First-principles data

compound; symmetry; case; functional; remark; result; expt.
ZrO2; Pbca, orthorhombic; -; DFT (PBEsol); -; low-frequency dielectric constant 23; ZrO2 (phase not stated): static permittivity = 25 (approximate value)
rock-salt HfN; Fm-3m; +2% biaxial strain in the (111) plane, other dimensions held; DFT-LDA; -; calculated band gap 0.0 eV; unstrained HfN (Fm-3m): band gap = 0 eV (a metal, no gap)
Ni2AuSn2; P3m1, trigonal; -; MACE-MPA-0 (machine-learned potential); -; lowest ω_opt(Γ) (< 0 if imaginary) 69.01 cm-1; -
tetragonal zircon BiVO4; -; ε_biax = +1.6% in the (001) plane, all other strains zero; revTPSS; -; "elastic strain energy 4.566 meV atom⁻¹; average in-plane stress (tensile positive) 3.454 GPa"; -
SiIn; Amm2, orthorhombic; -; r2SCAN-L; -; calculated band gap 0.0 eV; -
AuNiS2; R-3m, rhombohedral; -; DFT (r2SCAN); -; average volume per atom 17 Å³/atom; -
ScNiF6; R-3, rhombohedral; -; r2SCAN+rVV10; -; calculated band gap 0.9 eV; -
Ga4P2BiSb; P-4m2, tetragonal; -; PET-OMAD-S (machine-learned potential); without LO-TO splitting; maximum zone-center phonon frequency (no LO-TO splitting) 323 cm-1; -